Y8O3N3 (space group C222) by TM (remark: doubtful: it includes the strain energy of another functional's geometry) → energy of mixing from Y4N3 and Y4O3 in the I4/mmm structure -20.85 meV/atom